Calculated properties

| Crystal | Case | Method | Remark | Si–H interatomic distance, q = 0 [Å] | Harmonic ν(Si-H) at charge state 0 [cm-1] | Anharmonic Si-H stretch vibration wavenumber, q = 0 [cm-1] | Harmonic Si–D stretching frequency, charge state 0 [cm-1] | Anharmonic Si–D stretching-mode wavenumber (q = 0) [cm-1] |
|---|---|---|---|---|---|---|---|---|
| O vacancy with added 2 H near the interface of SiO2 on Si(001) (model 2) | 0.8 Å into the Si from interface 1 | r2SCAN meta-GGA | one site in one model; this method missed its lab check | 1.501 | 2030 | 1935 | 1461 | 1412 |
| Si vacancy with added 4 H near the interface of pseudomorphic Si0.75Ge0.25 on Si(001) | 3.4 Å into the Si0.75Ge0.25 from interface 1 | r2SCAN meta-GGA | one site in one model; this method missed its lab check | 1.469 | 2299 | 2227 | 1654 | 1617 |